Computed values

Formula	Case	Theory	Remark	Arrhenius desorption activation energy of the intact molecule at 250 °C [eV]	log10 of the molecular desorption rate constant in s⁻¹ at 150 °C	log10 of the molecular desorption rate constant in s⁻¹ at 250 °C	log10 of the molecular desorption rate constant in s⁻¹ at 350 °C
OH-terminated amorphous SiO₂ (4.1 OH nm⁻²)	(cyclopentadienyl)tris(dimethylamido)hafnium adsorbed on a full inhibitor layer of butyl(dimethylamino)dimethylsilane (bound by SiMe2(nBu)(NMe2) + H* → SiC6H15* + C2H7N; 2.1 per nm²), 1.45 nm² surface unit cell	transition-state theory on ωB97M-V//r2SCAN+rVV10	not checked against measurements; one patch of a glass that a learned potential made; the slab has a lower form; with estimated vibrations	0.81	9.5	11.3	12.6